Calculated properties

HSEsol gives BeAl4Te7 [P21] a volume of 29.4 A^3/atom.
r2SCAN+rVV10 gives Ti2NbO [Cmmm] a volume of 13.6 A^3/atom.
r2SCAN gives sodium azide [Pa3̄] a volume of 13.7 A^3/atom.
r2SCAN predicts that Sc3B4S [R-3m] has a volume of 11.8 A^3/atom.